Computed values

Crystal	Space group	System	Functional	Result	measured
germanium tetrabromide	I-42m	at 3 GPa	HSE06+BSE	E_b^exc of the direct-exciton ground state 1.202 eV; E_opt (first bright exciton) 3.270 eV; index of refraction at 589 nm (excitons included) 2.145	-
HMgOF	Pmn21	-	G0W0+BSE	E_b^exc of the direct-exciton ground state 1.194 eV; E_opt (first bright exciton) 7.742 eV; index of refraction at 589 nm (excitons included) 1.472	-
SrSbAsO6	P312	-	HSE06+BSE	E_b^exc of the direct-exciton ground state 0.741 eV; optical reflectance for 589 nm light 10.01 %; refractive index at 589 nm 1.926	-
thallium hexafluoroantimonate	R-3	-	HSE06+BSE	E_b^exc of the direct-exciton ground state 1.821 eV; E_opt (first bright exciton) 3.860 eV; index of refraction at 589 nm (excitons included) 1.744	-
KAuS2O8	P-1	-	G0W0+BSE	E_b^exc of the direct-exciton ground state 2.628 eV; E_opt (first bright exciton) 4.608 eV; index of refraction at 589 nm (excitons included) 1.739	-
α-tellurium dioxide	P41212	+1% biaxial strain in the (001) plane	HSE06+BSE	E_b^exc of the direct-exciton ground state 0.486 eV; optical reflectance for 589 nm light 18.54 %; refractive index at 589 nm 2.512	unstrained TeO2 (P41212): refractive index 2.26 (at 633 nm)
KAl2TaO6	R-3	-	HSE06+BSE	E_b^exc of the direct-exciton ground state 1.378 eV; E_opt (first bright exciton) 4.934 eV; index of refraction at 589 nm (excitons included) 2.036	-
palmierite-type strontium orthovanadate	-	-1% biaxial strain in the (10-10) plane	HSE06+BSE	E_b^exc of the direct-exciton ground state 1.943 eV; E_opt (first bright exciton) 4.038 eV; index of refraction at 589 nm (excitons included) 2.013	-